Computed values

Crystal & Symmetry & Method & Remark & Lattice constant a [Å] & c-axis lattice parameter [Å] & Mass per unit volume [g/cc] & Mean nearest-neighbor separation [Å] \\
\hline
MoV$_3$O$_6$ & R3 & r²SCAN & doubtful & 4.965 & 14.35 & 5.607 & 1.970 \\